Computed values

K2Fe(TeO4)2·2H2O (#2) by r2SCAN+U → nearest neighbours (H–O) 0.98 Å, nearest neighbours (Te–O) 1.81 Å, nearest neighbours (Fe–O) 2.10 Å, nearest neighbours (K–O) 2.72 Å
Sc6Al2CN (#225) by r²SCAN → nearest neighbours (Sc–N) 2.22 Å, nearest neighbours (Sc–C) 2.23 Å, nearest neighbours (Sc–Al) 3.15 Å
MgV6O15 (#1) by r2SCAN+U → nearest neighbours (V–O) 1.57 Å, nearest neighbours (Mg–O) 2.04 Å
Fe2Ni9Sn (#123) by r²SCAN → nearest neighbours (Fe–Ni) 2.46 Å, nearest neighbours (Ni–Ni) 2.46 Å, nearest neighbours (Ni–Sn) 2.54 Å
ZnCoGe2O6 (#14) by r2SCAN+U → nearest neighbours (Ge–O) 1.72 Å, nearest neighbours (Zn–O) 1.96 Å, nearest neighbours (Co–O) 2.07 Å
Y12Pd6Bi (#204) by r²SCAN → nearest neighbours (Y–Pd) 2.68 Å, nearest neighbours (Y–Bi) 3.55 Å
LaRhZnSi2 (#119) by r²SCAN → nearest neighbours (Rh–Si) 2.47 Å, nearest neighbours (Zn–Si) 2.47 Å, nearest neighbours (La–Si) 3.19 Å
BaMn2PN (#63) by r²SCAN → nearest neighbours (Mn–N) 2.02 Å, nearest neighbours (Mn–P) 2.46 Å, nearest neighbours (Ba–P) 3.18 Å
NiCoSe4 (#10) by r2SCAN+rVV10 → nearest neighbours (Co–Se) 2.34 Å, nearest neighbours (Ni–Se) 2.36 Å
Zr6Si2B (#189) by r²SCAN → nearest neighbours (Zr–B) 2.53 Å, nearest neighbours (Zr–Si) 2.85 Å
BaYTe2 (R3m) by r2SCAN+rVV10 → nearest neighbours (Y–Te) 3.08 Å, nearest neighbours (Ba–Te) 3.41 Å
CuHgH2F6 (P21/c) by r2SCAN+U → nearest neighbours (H–F) 1.04 Å, nearest neighbours (Cu–F) 1.92 Å, nearest neighbours (Hg–F) 2.12 Å
MgPt3B (#166) by r²SCAN → nearest neighbours (Pt–B) 2.14 Å, nearest neighbours (Mg–Pt) 2.77 Å
Ta3VO8 (#8) by r2SCAN+U → nearest neighbours (Ta–O) 1.78 Å, nearest neighbours (V–O) 1.98 Å
Na5NiO2(CO3) (#25) by r2SCAN+U → nearest neighbours (C–O) 1.29 Å, nearest neighbours (Ni–O) 1.77 Å, nearest neighbours (Na–O) 2.22 Å
La2YAg2 (#11) by r²SCAN → nearest neighbours (Ag–Ag) 2.94 Å, nearest neighbours (Y–Ag) 2.96 Å, nearest neighbours (La–Ag) 3.19 Å
Mg2Pd5Bi (#55) by r²SCAN → nearest neighbours (Mg–Pd) 2.66 Å, nearest neighbours (Pd–Bi) 2.76 Å, nearest neighbours (Pd–Pd) 2.82 Å
KTP-type KGa(PO4)F by r²SCAN → nearest neighbours (P–O) 1.53 Å, nearest neighbours (Ga–O) 1.88 Å, nearest neighbours (Ga–F) 1.94 Å, nearest neighbours (K–F) 2.63 Å
Ca3Cu2Zn7 (#166) by r²SCAN → nearest neighbours (Cu–Zn) 2.54 Å, nearest neighbours (Zn–Zn) 2.69 Å, nearest neighbours (Ca–Cu) 3.11 Å, nearest neighbours (Ca–Zn) 3.16 Å
MgAg3In (#14) by r²SCAN → nearest neighbours (Ag–Ag) 2.72 Å, nearest neighbours (Mg–Ag) 2.82 Å, nearest neighbours (Ag–In) 2.88 Å
SrBeI4 (P21/m) by r2SCAN+rVV10 → nearest neighbours (Be–I) 2.37 Å, nearest neighbours (Sr–I) 3.21 Å
Hf2Nb4C3P3 (#15) by r²SCAN → nearest neighbours (Nb–C) 2.24 Å, nearest neighbours (Hf–C) 2.28 Å, nearest neighbours (Nb–P) 2.59 Å
MgRh2Al2 (#127) by r²SCAN → nearest neighbours (Rh–Al) 2.53 Å, nearest neighbours (Mg–Rh) 2.71 Å
HgO2 (C2/m) by r2SCAN+rVV10 → nearest neighbours (O–O) 1.46 Å, nearest neighbours (Hg–O) 2.06 Å